Simulation summary

Q: What does LDA give for polar orthorhombic (Pca21) ZrO2 with Dy on 6.25% of the cation sites and compensating vacancies on 1.56% of the O sites (stress-free, one quasi-random Zr30Dy2O63 cell, single domain, axis 1 the long one and 3 along the polarization as counted from fluorite) (remark: not checked against measurements)?
A: The elastic constant C44 is 80 GPa, the elastic constant C55 is 80 GPa and the elastic constant C66 is 114 GPa.

Task: estimate the PBEsol ΔSCF on r²SCAN+rVV10 geometries result for a Ru atom (in H3O4Ru; bonded to 4 O, and to 2 Si and C of the surface) of reacted RuO4 (split into ORu (on C and Si) and 3 × OH (with H from the slab, on Si)) on 4H-SiC(0001) surface with each topmost Si atom capped by one H atom (adsorbed at a surface density of 1.02 × 10¹⁴ per cm²) (remark: not checked against measurements; other products may be lower; less sure for a transition metal in a compound).
Answer: Ru 3d5/2 BE shift from Ru with 4 bonded O neighbors in RuO4 vapor -9.15 eV

Q: What does PBE0-D3(BJ) on r²SCAN+rVV10 geometries give for the reaction Al-O + HF → Al-F + H-O of one molecule with one Al-O bond in amorphous HfAl2O5 (at one 1.74 Å bond picked as typical, with the attacked Al bonded to 4 O, and the leaving O to 3 Al at angles of 111° and 133° to the bond) (remark: a learned potential made the glass)?
A: The calculated zone-center band gap of the bare supercell before adding the molecule is 6.43 eV.

Q: What does r²SCAN give for a Ga atom (bonded to 4 O; 3.17 Å from the defect) at an O vacancy holding one H (charge -1; as H on metal; the missing O was bonded to 2 Ga and 1 Zn; nearest metals In at 1.8 Å, Zn at 2.1 Å, Ga at 2.7 Å, In at 3.0 Å and Ga at 3.1 Å) in amorphous In-Ga-Zn oxide (In:Ga:Zn = 1:1:2) (remark: such values missed their lab check; a learned potential made the glass; it may ionize in a larger cell; metals trap two of the electrons, and in HSE06 such forms are almost never as stable as charge +1)?
A: The ⁷¹Ga quadrupolar coupling constant C_Q is -12.2 MHz and the asymmetry parameter of the nuclear quadrupole interaction is 0.25.

Q: What does ωB97M-V//r²SCAN+rVV10 give for the reaction O-H* + InMe3 → O-InMe2* + CH4 (first ligand exchange) on hydroxylated α-Al2O3(0001) with 15.3 bridging OH/nm² (1.37 nm² supercell) (remark: not checked against measurements)?
A: The E_ads before reaction (negative = bound) is -1.30 eV, the reaction energy ΔE, separated reactants → separated products is -1.53 eV, the energy of the separated products relative to the separated reactants, at the best site found is -1.63 eV, the energy of reaction from isolated reactants to adsorbed products, before any product desorbs is -1.73 eV and the desorption energy of the gas-phase product is 0.20 eV.

Q: What does CCSD(T)//ωB97X-D3(BJ) give for the gas-phase dissociative electron attachment e⁻ + SiMe3(NHMe) → SiMe2(NHMe)⁻ + CH3 (remark: not checked against measurements)?
A: The thermochemical threshold at 0 K is 3.06 eV.

Task: estimate the LDA on r²SCAN+rVV10 geometries result for a slab model of the orthorhombic Pca21 ZrO2 (100) surface (free-standing, 2 cation layers) (c as the polar axis, lateral cell dimensions optimized, areas of the unrelaxed slab, no adsorbates) (remark: not checked against measurements).
Answer: parent bulk phase energy with the monoclinic (P21/c) bulk set to zero 40.1 meV per cation

Q: What does r²SCAN-D4//ωB97X-D3(BJ) give for the gas-phase ion-pair process e⁻ + IrO2(OH)2 → IrO2(OH)⁺ + OH⁻ + e⁻ (remark: not checked against measurements)?
A: The thermochemical threshold at 0 K is 10.32 eV.